PBE+D3(BJ) gives sodium lithium bromide (Na3LiBr4) (Pm-3m) (remark: doubtful: the cell and its end members may not have kept one structure) a formation energy referenced to the Fm-3m phases of NaBr and LiBr of 21.89 meV per atom.